CoFe2IrY2 in C2/m was studied in r2SCAN with spin-orbit coupling, self-consistent, where its self-consistent anisotropy constant K in r2SCAN equals 3.05 MJ/m³ and its self-consistent anisotropy energy per magnetic atom in r2SCAN equals 0.639 meV.